Computed values

Compound	Symmetry	lab value	Theory	Result
Na$_3$WO$_3$N	Pmn2$_1$	-	r²SCAN	net magnetic moment μ 0.00 μ_B/atom
Bi$_2$TeI	R-3m	-	rev-vdW-DF2	theoretical band-gap energy 0.00 eV
La2FeN3	Immm	-	r²SCAN, averaged at 300 K	average hole effective mass 1.37 m_0
Na$_2$LuInO$_4$	R-3m	-	HSE06	theoretical band-gap energy 3.78 eV
Li$_2$HgO$_2$	I4/mmm	-	TASK	theoretical band-gap energy 3.88 eV
CaPbS2	P4/mmm	-	r²SCAN, averaged at 300 K	average hole effective mass 0.14 m_0
Ac$_2$FePdO$_6$	C2/m	-	r²SCAN	theoretical band-gap energy 0.00 eV
Hf2TaN3	R3m	-	r²SCAN	atomic volume 11.2 Å³ per atom
Cs$_2$Te$_2$Cl	P4/mmm	-	PET-MAD, harmonic (on a structure that the potential relaxed and DFT didn't)	lowest zone-center optical phonon frequency (MLIP, imaginary shown as negative) 33 cm^-1; highest zone-centre mode wavenumber from an ML force field neglecting LO/TO splitting 142 cm^-1; phonon ω$_{min}$ over cell-doubling q (ML potential, < 0 if imaginary) 14 cm^-1; largest imaginary phonon frequency from a machine-learning potential (given as negative, 0 if none) -43 cm^-1; highest phonon frequency from a machine-learned interatomic potential 142 cm^-1
Li$_3$Ag$_3$In$_2$	R3m	-	PBEsol	phonon-limited TCR at room temperature 0.35 % per K
Na$_3$Cu$_3$P$_2$	R-3m	-	r²SCAN	calculated density 3.65 g/cm^3; energy above the lowest-energy combination of other phases -17 meV/atom; cohesive energy 3.12 eV per atom
K$_3$Cu$_3$As$_2$	R-3m	-	DD-r²SCANH with spin-orbit coupling	minimum direct energy gap less the fundamental gap with the dielectric-dependent hybrid DD-r²SCANH 0.00 eV
CaMgGeO4	Pnma	-	HSE06	high-frequency dielectric constant 2.86; frequency of the softest optical mode at the Brillouin-zone center 77 cm^-1; maximum zone-center phonon frequency with LO-TO splitting 844 cm^-1
BaCN2	I4/mcm	BaCN2 (orthorhombic, Pn21a or Pnma): density = 3.11 g/cm³ (single crystal, X-ray density, X-ray diffraction)	r²SCAN+rVV10	calculated density 4.59 g/cm^3; energy above the lowest-energy combination of other phases -432 meV/atom; cohesive energy 5.87 eV per atom
CaBeC	P4/nmm	-	r²SCAN	formation energy from the elements -0.11 eV per atom
Sr$_3$Mg$_2$Cu$_2$P$_4$	P-3m1	-	PBE	CBM effective mass 0.69 m_0